Computed values

* (101)-oriented α-cristobalite SiO2 with a single-silanol surface concentration of 4.9 × 10¹⁴ cm⁻², C atom (in C6H19BHfN3O2; bonded to 3 H and N; one of 6 alike) of the adsorbed product of the step B-O-H* + Hf(NMe2)4 → B-O-Hf(NMe2)3* + HNMe2 (earlier: BCl3 binds at O-H and loses Cl as HCl, then H2O replaces the grafted group's Cl with OH, releasing HCl (twice)), adsorbed at a surface density of 0.61 × 10¹⁴ per cm²: HSE06 ΔSCF on r2SCAN+rVV10 geometries (remark: not checked against measurements; the product may have lower forms) C 1s binding-energy shift relative to gas-phase Hf(NMe2)4 (C bonded to 3 H and N), averaged over 8 atoms of this kind -0.17 eV